DFT results

| crystal | system | functional | remark | Zr-91 spin-dipolar hyperfine constant A_dip (A∥ = A_iso + 2A_dip) [MHz] |
|---|---|---|---|---|
| monoclinic zirconium dioxide | Y_Zr–F_O complex, charge -1, spin 1/2, on the O site with 3 Zr at a mean 2.09 Å, about C1 symmetry, nucleus: Zr with 7 O at 2.06 to 2.25 Å, 3.4 Å from the atom with the most spin | DD-PBE0 on HSE06 geometries | hardly checked against measurements for such a metal; the orbital term is left out, and may be large; the isotropic part lacks core polarization | 1.25 |